[r²SCAN] Ni2RhCu5 (Pbam): imaginary part of the interband dielectric function at 0.5 eV = 119, imaginary part of the interband dielectric function at 0.75 eV = 99, imaginary part of the interband dielectric function at 1 eV = 67, imaginary part of the interband dielectric function at 1.25 eV = 38, imaginary part of the interband dielectric function at 1.5 eV = 27, imaginary part of the interband dielectric function at 2 eV = 20
[r²SCAN] Sc2MgBi (P4/mmm): imaginary part of the interband dielectric function at 0.5 eV = 2.3, imaginary part of the interband dielectric function at 0.75 eV = 5.8, imaginary part of the interband dielectric function at 1 eV = 18, imaginary part of the interband dielectric function at 1.25 eV = 36, imaginary part of the interband dielectric function at 1.5 eV = 36, imaginary part of the interband dielectric function at 2 eV = 24
[r²SCAN] MgAg2Al (P4/mmm): imaginary part of the interband dielectric function at 0.5 eV = 47, imaginary part of the interband dielectric function at 0.75 eV = 9.9, imaginary part of the interband dielectric function at 1 eV = 5.9, imaginary part of the interband dielectric function at 1.25 eV = 14, imaginary part of the interband dielectric function at 1.5 eV = 27, imaginary part of the interband dielectric function at 2 eV = 29
[r²SCAN] Pb2Sb2O7 (Fd-3m): imaginary part of the interband dielectric function at 0.5 eV = 0.84, imaginary part of the interband dielectric function at 0.75 eV = 1.5, imaginary part of the interband dielectric function at 1 eV = 1.8, imaginary part of the interband dielectric function at 1.25 eV = 0.23, imaginary part of the interband dielectric function at 1.5 eV = 0.14, imaginary part of the interband dielectric function at 2 eV = 0.08
[r²SCAN] TbAuSn (P6_3mc): imaginary part of the interband dielectric function at 0.5 eV = 0.82, imaginary part of the interband dielectric function at 0.75 eV = 7.1, imaginary part of the interband dielectric function at 1 eV = 21, imaginary part of the interband dielectric function at 1.25 eV = 15, imaginary part of the interband dielectric function at 1.5 eV = 14, imaginary part of the interband dielectric function at 2 eV = 31
[r2SCAN+rVV10] AuGeSb (C2): imaginary part of the interband dielectric function at 0.5 eV = 11, imaginary part of the interband dielectric function at 0.75 eV = 16, imaginary part of the interband dielectric function at 1 eV = 16, imaginary part of the interband dielectric function at 1.25 eV = 15, imaginary part of the interband dielectric function at 1.5 eV = 17, imaginary part of the interband dielectric function at 2 eV = 39
[r²SCAN] Mg6NiRh5 (Immm): imaginary part of the interband dielectric function at 3 eV = 8.1, imaginary part of the interband dielectric function at 5 eV = 6.2
[r²SCAN] Y3MgRhIr2In2 (Amm2): imaginary part of the interband dielectric function at 0.5 eV = 80, imaginary part of the interband dielectric function at 0.75 eV = 62, imaginary part of the interband dielectric function at 1 eV = 32, imaginary part of the interband dielectric function at 1.25 eV = 27, imaginary part of the interband dielectric function at 1.5 eV = 27, imaginary part of the interband dielectric function at 2 eV = 16
[r²SCAN] Ti5S4 (I4/m): imaginary part of the interband dielectric function at 3 eV = 7.7, imaginary part of the interband dielectric function at 5 eV = 4.9
[r²SCAN] Zr2NbGe (P4/mmm): imaginary part of the interband dielectric function at 0.5 eV = 60, imaginary part of the interband dielectric function at 0.75 eV = 44, imaginary part of the interband dielectric function at 1 eV = 38, imaginary part of the interband dielectric function at 1.25 eV = 32, imaginary part of the interband dielectric function at 1.5 eV = 28, imaginary part of the interband dielectric function at 2 eV = 23
[r2SCAN+rVV10] GaSbTe2 (R-3m): imaginary part of the interband dielectric function at 0.5 eV = 99, imaginary part of the interband dielectric function at 0.75 eV = 105, imaginary part of the interband dielectric function at 1 eV = 95, imaginary part of the interband dielectric function at 1.25 eV = 122, imaginary part of the interband dielectric function at 1.5 eV = 71, imaginary part of the interband dielectric function at 2 eV = 23
[r²SCAN] BaNiIrZn (R3m): imaginary part of the interband dielectric function at 0.5 eV = 25, imaginary part of the interband dielectric function at 0.75 eV = 57, imaginary part of the interband dielectric function at 1 eV = 30, imaginary part of the interband dielectric function at 1.25 eV = 20, imaginary part of the interband dielectric function at 1.5 eV = 15, imaginary part of the interband dielectric function at 2 eV = 13
[r²SCAN] Ni2RuPt (P4/mmm): imaginary part of the interband dielectric function at 3 eV = 14, imaginary part of the interband dielectric function at 5 eV = 4.3
[r²SCAN] Pt5Ga (Cmmm): imaginary part of the interband dielectric function at 3 eV = 13, imaginary part of the interband dielectric function at 5 eV = 6.0
[r²SCAN] LiPd2Tl (I4/mmm): imaginary part of the interband dielectric function at 0.5 eV = 13, imaginary part of the interband dielectric function at 0.75 eV = 11, imaginary part of the interband dielectric function at 1 eV = 25, imaginary part of the interband dielectric function at 1.25 eV = 27, imaginary part of the interband dielectric function at 1.5 eV = 16, imaginary part of the interband dielectric function at 2 eV = 12
[r²SCAN] Y3Pt2Si4 (C2/m): imaginary part of the interband dielectric function at 0.5 eV = 66, imaginary part of the interband dielectric function at 0.75 eV = 38, imaginary part of the interband dielectric function at 1 eV = 25, imaginary part of the interband dielectric function at 1.25 eV = 21, imaginary part of the interband dielectric function at 1.5 eV = 19, imaginary part of the interband dielectric function at 2 eV = 13